First-principles data

Calculations on orthorhombic Rb2HfI3Cl3 [Fmm2] with WC (remark: doubtful: it includes the strain energy of another functional's geometry) yield a formation energy referenced to the Fm-3m phases of Rb2HfCl6 and Rb2HfI6 of 10.60 meV/atom.